Q: What does HSE06 hybrid DFT give for ordered In0.1Ga0.5Al0.4P0.6Sb0.4 in C2, no. 5?
A: The mixing enthalpy with respect to Imm2 In3Al2P3Sb2 and Imm2 Ga3Al2P3Sb2 is 0.460 meV per atom.